| compound | space group | functional | result | experimental value |
|---|---|---|---|---|
| ZrSe2 | Fd-3m | r2SCAN | density 5.17 g/cm³; energy above competing phases 9 meV/atom; cohesive energy 5.15 eV/atom | ZrSe2 (P-3m1): cohesive energy 5.09 eV per atom (heats of formation); ZrSe2 (hexagonal, P-3m1): density 5.48 g/cm³ |
| TiHf2N2 | C2/m | r2SCAN | density 11.06 g/cm³; energy above competing phases 26 meV/atom; cohesive energy 7.05 eV/atom; states at Fermi level 0.36 per eV per atom | - |
| Zn2MgAs2 | P-3m1 | r²SCAN+rVV10 | density 5.41 g/cm³; energy above competing phases -28 meV/atom; cohesive energy 2.69 eV/atom | - |
| HfTeSe | P3m1 | r²SCAN+rVV10 | density 7.59 g/cm³; energy above competing phases 8 meV/atom; cohesive energy 5.22 eV/atom; states at Fermi level 0.04 per eV per atom | - |
| MoTi3C3 | Cmcm | PBEsol | density 5.94 g/cm³; energy above competing phases 57 meV/atom; states at Fermi level 0.35 per eV per atom | - |
| ordered Hf0.5Zr0.5Ru | Fm-3m | r2SCAN | density 11.47 g/cm³; energy above competing phases 1 meV/atom; cohesive energy 6.95 eV/atom; states at Fermi level 0.19 per eV per atom | - |
| Sn4Cd3CuAg8Se12S4 | Cm | r²SCAN+rVV10 | density 5.63 g/cm³; energy above competing phases 31 meV/atom; cohesive energy 3.23 eV/atom; states at Fermi level 0.33 per eV per atom | - |
| Ti3ON | C2/m | r2SCAN | density 5.16 g/cm³; energy above competing phases 58 meV/atom; cohesive energy 6.28 eV/atom; states at Fermi level 0.57 per eV per atom | - |